| Formula | Symmetry | System | Theory | Remark | Result |
|---|---|---|---|---|---|
| Ag2SO3 | P21/c | (001) surface, 14.1 Å film | r2SCAN | - | valence band maximum below the vacuum level 6.21 eV |
| MnFePtNi | Imm2 | Cu substituting for Ni, 1 in 8 | r2SCAN | - | density of states within about 0.4 eV of the Fermi energy 0.919 states/eV per atom; spin polarization ratio near the Fermi energy -3.17 %; total spin magnetic moment of the cell 0.510 Bohr magnetons; maximum local spin moment 3.640 Bohr magnetons |
| orthorhombic HfZr5GaSb2 | Amm2 | - | PBEsol | - | density of states within about 0.4 eV of the Fermi energy 0.467 states/eV per atom; G_Hill 64.17 GPa; isotropic Young's modulus in the Voigt–Reuss–Hill (VRH) scheme 164.1 GPa; maximum phonon frequency at Γ (simulation cell) 270.3 cm⁻¹; formation energy referenced to the P-62m phases of Hf6GaSb2 and Zr6GaSb2 -13.89 meV per atom; isotropic Poisson ratio (VRH) 0.279 |
| rhombohedral Hf4Zr2TiN7 | R3m | - | PBEsol | - | density of states within about 0.4 eV of the Fermi energy 0.330 states/eV per atom |
| monoclinic BiAs3Se6 (010) | P21/m | t_film = 7.7 Å | HISS | - | valence band maximum below the vacuum level 5.88 eV |
| Mg2Co3Ga | R-3m | neutral Co vacancy, 24-atom cell, from the pure elements | TM | doubtful: it includes the strain energy of another functional's geometry | formation enthalpy 1.63 eV |
| orthorhombic Au4Si (001) | C2221 | t_film = 3.9 Å | r²SCAN+SOC | - | density of states within about 0.2 eV of the Fermi energy 0.293 states/eV per atom |
| Co2PtNi2 | C2/m | (001) surface, 8.1 Å film | HSE06 | doubtful: the run may have ended in a false, metastable or unconverged electronic or spin state | WF 3.91 eV |